First-principles data

zinc-blende Si0.5Ge0.5 [F-43m], arsenic–vacancy defect pair (As_{Si}–V_{Ge}), an ordered alloy
functional: DFT-r2SCAN
remark: As_Si–v_Ge(+1) can rearrange into a lower defect; As_Si–v_Ge(0) can rearrange into a lower defect; at or just beyond a band edge in HSE06
transition level above valence band (+1/0): -0.06 eV

SrBi6O4(PO4)4 [P-1], oxygen self-interstitial (O_{i})
functional: r2SCAN with HSE06 band edges
transition level above valence band (+1/0): 0.98 eV
transition level below conduction band (+1/0): 3.95 eV
transition level above valence band (0/-2): 2.19 eV
transition level below conduction band (0/-2): 2.75 eV

M-YTaO4, substitutional cobalt impurity at the tantalum site (Co_{Ta})
functional: r2SCAN with HSE06 band edges
transition level above valence band (-1/-2): 2.45 eV
transition level below conduction band (-1/-2): 3.26 eV
transition level above valence band (-2/-3): 3.62 eV
transition level below conduction band (-2/-3): 2.09 eV

ordered Ge0.3125Si0.6875 [P1], substitutional aluminum impurity at the germanium site (Al_{Ge}), site 1a at 0.49 0.43 0.69
functional: DFT-HSE06
transition level above valence band (0/-1): 0.03 eV
transition level below conduction band (0/-1): 1.05 eV

monoclinic HfO2, aluminum–lutetium defect pair (Al_{Hf}–Lu_{Hf})
functional: DFT-HSE06
remark: the host may rearrange around Al_Hf–Lu_Hf(0)
transition level above valence band (0/-2): 1.28 eV
transition level below conduction band (0/-2): 4.40 eV

WO(P2O7) [C2/m], interstitial O
functional: DFT-HSE06
transition level above valence band (+2/+1): 0.31 eV
transition level below conduction band (+2/+1): 3.28 eV
transition level above valence band (+1/0): 1.25 eV
transition level below conduction band (+1/0): 2.34 eV
transition level above valence band (0/-2): 3.08 eV
transition level below conduction band (0/-2): 0.52 eV

CuZn2AlTe4 [I-42m], substitutional nitrogen impurity at the tellurium site (N_{Te})
functional: DD-RSH-CAM
transition level above valence band (0/-1): 0.05 eV
transition level below conduction band (0/-1): 2.68 eV

ZnV2O6 [Pbcn], N on O's site, site 8d at 0.08 0.12 0.6
functional: DFT-HSE06
remark: further charges may be stable
transition level above valence band (+3/-1): 1.92 eV
transition level below conduction band (+3/-1): 1.59 eV

half-Heusler ScPtSb [F-43m], Sn on Sb's site
functional: DFT-HSE06
transition level above valence band (0/-1): 0.02 eV
transition level below conduction band (0/-1): 0.92 eV

CaO, substitutional sulfur impurity at the oxygen site (S_{O})
functional: DD-RSH-CAM
transition level above valence band (+2/0): 1.28 eV
transition level below conduction band (+2/0): 5.79 eV

ordered Mg0.5Zn0.5Se [I-42d], selenium vacancy (V_{Se})
functional: DD-RSH-CAM
transition level above valence band (+2/0): 2.18 eV
transition level below conduction band (+2/0): 1.66 eV
transition level above valence band (0/-1): 3.55 eV
transition level below conduction band (0/-1): 0.28 eV

MgO, gallium–vacancy defect pair (Ga_{Mg}–V_{O})
functional: DFT-r2SCAN
transition level above valence band (+3/+2): 1.27 eV
transition level above valence band (+2/+1): 1.92 eV
transition level above valence band (+1/0): 4.68 eV
transition level above valence band (0/-1): 5.16 eV

ordered Cd0.5Zn0.5Se [I-42d], selenium vacancy (V_{Se})
functional: r2SCAN+rVV10 with HSE06 band edges
remark: further charges may be stable
transition level above valence band (+2/0): 0.92 eV
transition level below conduction band (+2/0): 0.98 eV

andalusite (Al2SiO5), hydrogen interstitial (H_{i})
functional: DFT-HSE06
transition level above valence band (+1/-1): 4.52 eV
transition level below conduction band (+1/-1): 2.30 eV

4H-SiC [P63mc], Ti on Si's site
functional: DFT-r2SCAN
transition level above valence band (0/-1): 2.75 eV
measured: SiC (4H, P63mc): defect level below the conduction band = 0.11 eV (for Ti, acceptor, electron trap, one of two levels)

LaB3O6 [C2/c], B vacancy, site 4e at 0 0.78 0.25
functional: r2SCAN with HSE06 band edges
remark: further charges may be stable
transition level above valence band (+3/+2): 0.56 eV
transition level below conduction band (+3/+2): 6.83 eV
transition level above valence band (+2/+1): 0.66 eV
transition level below conduction band (+2/+1): 6.74 eV
transition level above valence band (-2/-3): 3.09 eV
transition level below conduction band (-2/-3): 4.30 eV